Simulation summary

formula; case; functional; remark; shift of the onset of the O K-edge absorption (relative to the same atom without the defect, mean over the 5 sites where it's bonded to 2 In and 1 Ga) [eV]; shift of the onset of the O K-edge absorption (relative to the same atom without the defect, mean over the 5 sites where it's bonded to 2 In and 1 Zn) [eV]; shift of the onset of the O K-edge absorption (relative to the same atom without the defect, mean over the 6 sites where it's bonded to 1 In, 1 Ga and 1 Zn) [eV]; shift of the centroid of the O K-edge absorption (relative to the same atom without the defect, mean over 32 sites) [eV]; shift of the centroid of the O K-edge absorption (relative to the same atom without the defect, lowest of 32 sites) [eV]; shift of the centroid of the O K-edge absorption (relative to the same atom without the defect, highest of 32 sites) [eV]
low-density a-InGaZnO4 (ρ = 4.75 g/cm³); O atom (of those within 4 Å) whose 1s level changes most at an O vacancy (charge 0); r²SCAN with a full core hole; "such values missed their lab check; a learned potential made the glass; some sites aren't minima in HSE06; some sites include a lasting rearrangement of the glass"; -0.35; -0.39; -0.56; -0.01; -0.36; 0.40